compound, symmetry, system, theory, net magnetic moment of the vacancy supercell relative to the pristine supercell [Bohr magnetons]
Pt2In3, P3m1, neutral V_Pt defect, r2SCAN, 0.00
α-cobalt pyrophosphate, P21/c, neutral V_O defect, r2SCAN+U, 0.00